crystal & space group & functional & average Nb Bader charge [e] & average Ni Bader charge [e] & average Zn Bader charge [e] \\
\hline
ZnNi9Nb2 & P4/mmm, #123 & DFT-r2SCAN & 1.28 & -0.32 & 0.30 \\